First-principles data

aqueous [Ga(CN)(H2O)5]²⁺, octahedral, singlet, ligand bound by 1 C; ligand, in any protonation state: cyanide by ωB97M-V/SMD//B3LYP-D4 with no outer waters -> intrinsic atomic orbital (IAO) charge of the Ga atom 1.27 e, q_IAO(CN ligand) -0.47 e, average H2O ligand charge (IAO) 0.24 e, partial charge on the most positive H atom from intrinsic atomic orbital analysis 0.455 e
[Ga(C₃H₂O₄)(H₂O)₄]⁺(aq), octahedral, singlet, ligand bound by 2 carboxyl O; ligand, in any protonation state: malonate by ωB97M-V/SMD//B3LYP-D4 with no outer waters -> intrinsic atomic orbital (IAO) charge of the Ga atom 1.36 e, intrinsic atomic orbital charge on the malonate ligand -1.31 e, average H2O ligand charge (IAO) 0.24 e, partial charge on the most positive H atom from intrinsic atomic orbital analysis 0.453 e
[Ga(H₃SiO₄)(OH)(H₂O)₄]⁺(aq), octahedral, singlet, ligand bound by 1 O, protonated at O ×3; ligand, in any protonation state: silicate by ωB97M-V/SMD//B3LYP-D4 with no outer waters -> intrinsic atomic orbital (IAO) charge of the Ga atom 1.33 e, q_IAO(H₃SiO₄ ligand) -0.50 e, average H2O ligand charge (IAO) 0.18 e, IAO charge on the hydroxide ligand -0.56 e, partial charge on the most positive H atom from intrinsic atomic orbital analysis 0.443 e
aqueous [Ga(H₂PO₂)(H₂O)₅]²⁺ ion, octahedral, singlet, ligand bound by 1 O; ligand, in any protonation state: hypophosphite by ωB97M-V/SMD//B3LYP-D4 with no outer waters -> intrinsic atomic orbital (IAO) charge of the Ga atom 1.38 e, q_IAO(H₂PO₂ ligand) -0.52 e, average H2O ligand charge (IAO) 0.23 e, partial charge on the most positive H atom from intrinsic atomic orbital analysis 0.455 e
[Ga(C₂H₇NO)(C₂H₈NO)(OH)(H₂O)₂]3+ cation in aqueous media, octahedral, singlet, ligand bound by 2 alcohol OH and 1 amine N, protonated at amine N and coordinated alcohol O ×2; ligand, in any protonation state: ethanolamine by ωB97M-V/SMD//B3LYP-D4 with no outer waters -> intrinsic atomic orbital (IAO) charge of the Ga atom 1.31 e, q_IAO(C₂H₇NO ligand) 0.57 e, q_IAO(C₂H₈NO ligand) 1.13 e, average H2O ligand charge (IAO) 0.23 e, IAO charge on the hydroxide ligand -0.47 e, partial charge on the most positive H atom from intrinsic atomic orbital analysis 0.452 e
[Ga(HP₂O₇)(OH)(H₂O)₃]− in water, octahedral, singlet, ligand bound by 2 phosphoryl O, protonated at phosphoryl O; ligand, in any protonation state: pyrophosphate by ωB97M-V/SMD//B3LYP-D4 with no outer waters -> intrinsic atomic orbital (IAO) charge of the Ga atom 1.29 e, q_IAO(HP₂O₇ ligand) -2.35 e, average H2O ligand charge (IAO) 0.18 e, IAO charge on the hydroxide ligand -0.49 e, partial charge on the most positive H atom from intrinsic atomic orbital analysis 0.445 e
aqueous [Ga(C₃H₄N₂)(OH)(H₂O)₄]²⁺ ion, octahedral, singlet, ligand bound by 1 ring N, protonated at ring N; ligand, in any protonation state: imidazole by ωB97M-V/SMD//B3LYP-D4 with no outer waters -> intrinsic atomic orbital (IAO) charge of the Ga atom 1.32 e, intrinsic atomic orbital charge on the imidazole ligand 0.36 e, average H2O ligand charge (IAO) 0.22 e, IAO charge on the hydroxide ligand -0.55 e, partial charge on the most positive H atom from intrinsic atomic orbital analysis 0.446 e
aqueous [Ga(C6H5O)(H2O)5]²⁺, octahedral, singlet, ligand bound by 1 phenolic O; ligand, in any protonation state: phenolate by ωB97M-V/SMD//B3LYP-D4 with no outer waters -> intrinsic atomic orbital (IAO) charge of the Ga atom 1.38 e, intrinsic atomic orbital charge on the phenolate ligand -0.58 e, average H2O ligand charge (IAO) 0.24 e, partial charge on the most positive H atom from intrinsic atomic orbital analysis 0.453 e
aqueous [Ga(C₆H₅O₃)(H₂O)₄]²⁺ ion, octahedral, singlet, ligand bound by 1 carbonyl O and 1 phenolic O; ligand, in any protonation state: maltolate by ωB97M-V/SMD//B3LYP-D4 with no outer waters -> intrinsic atomic orbital (IAO) charge of the Ga atom 1.37 e, intrinsic atomic orbital charge on the maltolate ligand -0.32 e, average H2O ligand charge (IAO) 0.24 e, partial charge on the most positive H atom from intrinsic atomic orbital analysis 0.456 e
aqueous [Ga(H₂PO₄)(H₂O)₅]²⁺ ion, octahedral, singlet, ligand bound by 1 phosphoryl O, protonated at phosphoryl O ×2; ligand, in any protonation state: phosphate by ωB97M-V/SMD//B3LYP-D4 with no outer waters -> intrinsic atomic orbital (IAO) charge of the Ga atom 1.40 e, q_IAO(H₂PO₄ ligand) -0.54 e, average H2O ligand charge (IAO) 0.23 e, partial charge on the most positive H atom from intrinsic atomic orbital analysis 0.455 e
aqueous [Ga(NO₃)(H₂O)₅]²⁺ ion, octahedral, singlet, ligand bound by 1 O; ligand, in any protonation state: nitrate by ωB97M-V/SMD//B3LYP-D4 with no outer waters -> intrinsic atomic orbital (IAO) charge of the Ga atom 1.41 e, q_IAO(NO₃ ligand) -0.63 e, average H2O ligand charge (IAO) 0.25 e, partial charge on the most positive H atom from intrinsic atomic orbital analysis 0.459 e
[Ga(C₆H₄O₂)₂(H₂O)]− in water, trigonal bipyramidal, singlet, ligand bound by 4 phenolic O; ligand, in any protonation state: catecholate by ωB97M-V/SMD//B3LYP-D4 with no outer waters -> intrinsic atomic orbital (IAO) charge of the Ga atom 1.32 e, mean intrinsic atomic orbital charge per catecholate ligand -1.27 e, q_IAO(H2O ligand) 0.22 e, partial charge on the most positive H atom from intrinsic atomic orbital analysis 0.447 e